Calculated properties

When the etch step (*NH)(*O)SiF2 + HF(g) + H2O(g) → (*O)SiF3···*NH2 + H2O(g) (HF adding across the Si-N back bond, with H2O as the proton's relay; once the site has reacted with 1 HF) on a-Si$_{2}$N$_{2}$O with coverages of 1.7 nm⁻² for NH$_{2}$, 3.4 nm⁻² for OH and 3.4 nm⁻² for NH (at the Si that starts bonded to F at 1.58, F at 1.60, O at 1.62 and N at 1.68 Å, 1.18 nm² cell) is calculated with r2SCAN+rVV10 (remark: this method missed its lab check on barriers; a higher saddle may lie on the way; a lower path may exist; its edge-sharing tetrahedra may be unusually reactive; one patch of a glass that a learned potential made; one site of one small amorphous model; the surface is metastable, as it has a lower form), the energy barrier from the adsorbed reactants to the transition state is 1.62 eV.